Calculated properties

formula; space group; theory; wavenumber of the lowest-lying optical phonon at the Brillouin zone centre (negative if imaginary) [cm-1]
monoclinic ordered Hf₀.₇₅Ti₀.₂₅S₂; No. 10; PET-MAD-S 1.6+D3(BJ) (machine-learned potential); 60.57
WMoC; I-4m2; DFT (PBE); 126.7
orthorhombic ZnTi₂Si; No. 47; PET-MAD-S 1.6 (machine-learned potential); 162.4
rhombohedral BeGePAs; No. 160; PET-OMat-S (machine-learned potential); 78.76
trigonal Al₃P₂As; No. 156; PET-OMat-S (machine-learned potential); 74.93
monoclinic NiFe₄; No. 12; MACE-MPA-0 (machine-learned potential); 112.2
trigonal AlGaInP₃; No. 156; PET-MAD-S 1.6 (machine-learned potential); 58.63
hexagonal ZrHf₅N₆; No. 189; PET-MAD-S 1.6 (machine-learned potential); 133.8
orthorhombic HgPb₃SeTe₃; No. 38; DFT (PBEsol); 25.04
trigonal Mo₃CrC₂N₂; No. 164; MACE-MPA-0 (machine-learned potential); 93.58
SnGe2SeTe2; P3m1; MACE-MPA-0 (machine-learned potential); 47.68
orthorhombic Ni₄Fe; No. 71; MEAM (force field); 129.2